Compound & Symmetry & Theory & Refractive index at long wavelengths & Electronic permittivity & Refractive index at 589 nm & Birefringence at long wavelengths & Birefringence at 589 nm & Onset of direct absorption at 1 per μm [eV] \\
\hline
HgO2 & C2/m & r2SCAN+rVV10 shifted to the HSE06 gap & 2.19 & 4.79 & 2.31 & 0.463 & 0.577 & 2.79 \\